* CuSiO3 (Pmma), substitutional Li impurity at the Si site, doped with 12.5% lithium: r2SCAN+D3(BJ)-ATM (remark: not the ground state) total spin moment per cell 7 Bohr magnetons, largest on-site spin moment 0.751 Bohr magnetons
* WCo8 (I4/mmm), (001) surface, 5.2 Å film: MACE-MPA-0 (machine-learned potential) surface formation energy 2.79 J/m^2
* CaTl2PbBr6 (R3): GGA-PBEsol total (electronic + ionic) dielectric constant 12.1
* cubic MgO2, substitutional Br impurity at the Mg site, sublattice concentration 1/8: DD-RSH-CAM calculated ε(lowest unoccupied) − ε(highest occupied) 3.382 eV, total spin moment per cell 3 Bohr magnetons, largest on-site spin moment 1.303 Bohr magnetons
* La3Pd2CuAl3 (P31m), substitutional Zr impurity at the La site, sublattice concentration 1/9: GGA-PBEsol mean density of states in a window of roughly ±0.4 eV centred on E_F 0.566 states/eV per atom
* NiF2 (Cmmm): PBEsol+U largest on-site spin moment 1.759 Bohr magnetons; vs experiment: NiF2 (tetragonal, P42/mnm): ordered moment = 2 μB (for Ni, 23 K)
* In3P2As (Pmn21), (100) surface, 8.4 Å thin film: LDA (remark: doubtful: it includes the strain energy of another functional's geometry) surface formation energy 0.74 J/m^2
* V4W3Cr (P4/mmm): GGA-PBEsol (remark: without LO-TO splitting) top zone-centre optical mode 335 cm⁻¹
* Ba2CaS3 (P-3m1), substitutional La impurity at the Ba site, doped with 25% lanthanum: GGA-PBEsol (remark: doubtful) total spin moment per cell 0.224 Bohr magnetons, largest on-site spin moment 0.061 Bohr magnetons
* MgSn2 (P-62m), In substituting for Mg, 1 in 12: AM05 (remark: doubtful: it includes the strain energy of another functional's geometry) energy of substitution 0.14 eV
* ordered Ta0.5Nb0.5AsSe (C2/c): AM05 (remark: doubtful: it includes the strain energy of another functional's geometry) enthalpy of mixing ΔH_mix from the Immm end members TaAsSe and NbAsSe -1.683 meV/atom
* Ni2AgIn (P-3m1): GGA-PBEsol enthalpy of formation 0.07 eV atom⁻¹
* Pt4In (I4/m): LDA (remark: doubtful: it includes the strain energy of another functional's geometry) enthalpy of formation -0.23 eV atom⁻¹
* TaVCrC2 (R3m): GGA-PBEsol average volume per atom 10.5 Å³/atom
* SrMg2N2 (P4mm), neutral Sr vacancy, 30-atom supercell, referenced to the pure elements: MACE-MPA-0 (machine-learned potential) defect formation enthalpy ΔH_f 1.61 eV
* AgCuAl4 (P3m1), (11-20) surface, 7.1 Å thin film: GGA-PBEsol (remark: doubtful) mean density of states in a window of roughly ±0.2 eV centred on E_F 0.390 states/eV per atom
* RbNa2Bi (Fm-3m), (110) surface, 11.3 Å thin film: PET-MAD-S 1.6 (machine-learned potential) surface formation energy 0.28 J/m^2
* ScV2B6 (P6/mmm), (10-10) surface, 18.1 Å thin film: GGA-PBEsol work function φ 5.46 eV
* MgAgCu (P4/nmm), substitutional Zn impurity at the Cu site, sublattice concentration 1/8: SCAN+rVV10 mean density of states in a window of roughly ±0.4 eV centred on E_F 0.264 states/eV per atom
* 4Ha-TaSe2, substitutional Pd impurity at the Ta site (site 1 of 3), sublattice concentration 1/16: optB88-vdW (remark: doubtful: the cells may differ in a second way, such as a distortion that only some of them made, so their differences needn't come from the stated change) mean density of states in a window of roughly ±0.4 eV centred on E_F 0.548 states/eV per atom
* Li2Cu2TiS4 (I-42m): GGA-PBEsol minimum optical phonon frequency ω_min at the Γ point (imaginary modes negative) 86.91 cm⁻¹
* MgFeAlO4 (Imma): WC largest on-site spin moment 3.853 Bohr magnetons
* Sc2NiAl (P4/mmm), (110) surface, 4.5 Å thin film: HSEsol calculated VBM–CBM gap 0.00 eV
* NbRh (Pmma), (110) surface, 6.5 Å thin film: GGA-PBEsol work function φ 4.04 eV